## ordered Mg0.25Hg0.5Zn0.25Se (space group I-42m, #121)
HSE12s results
alloy formation enthalpy from the I-42m parent compounds Hg3ZnSe4 and Mg3ZnSe4: 2.448 meV per atom